DFT results

N_O in low-density a-InGaZnO4 (4.75 g/cm³), O site originally coordinated by Ga (1.82 Å) and two In (2.15 and 2.16 Å) | DFT (r2SCAN) (remark: a learned potential made the glass; not checked against measurements, and a related check on crystals missed; a single hole may be bound too weakly; one site in one model) | charge-state transition level (−1/0) under the CBM: 0.53 eV | charge-state transition level (−1/0) referenced to the VBM: 1.07 eV